Simulation summary

When a shorted capacitor of wurtzite GaN (0001) between Ta(110) electrodes (8 cation planes thick, bcc Ta strained to fit the film, single domain) is calculated with r²SCAN+rVV10 (remark: not checked against measurements; an interface reacted; carriers spilled into the film in r2SCAN+rVV10, so barriers and fields reflect a pinned band edge, not the interface), the internal electric field along the film normal (positive along the polarization) is 8.0 MV/cm. When N_O in amorphous In-Ga oxide (In:Ga = 1:2) (at an O site originally bonded to Ga at 1.78 Å, In at 2.05 Å, In at 2.12 Å) is calculated with DD-PBE0 (remark: a learned potential made the glass; not checked against measurements, and a related check on crystals missed; a single hole may be bound too weakly; one site in one model), the (0/−) level's depth below the conduction band minimum is 0.79 eV and the (0/−) level relative to the valence band maximum is 3.06 eV.